an O vacancy holding one H in amorphous SnO2, mean over sites
functional: HISS
remark: a learned potential made the glass; not checked against measurements; leaves out levels buried in the valence band, so may be too shallow; some of its traps are shallow in r2SCAN, and may ionise in a larger cell
occupied defect Kohn–Sham eigenvalue relative to the CBM, charge -1: -1.16 eV

H interstitial in amorphous In-La-O (In:La = 5:1), mean over sites
functional: HISS
remark: a learned potential made the glass; not checked against measurements; leaves out levels buried in the valence band, so may be too shallow; some of its traps are shallow in r2SCAN, and may ionise in a larger cell
EKS − E_CBM of the filled defect level, charge -1, hydroxyl plus two trapped electrons: -1.44 eV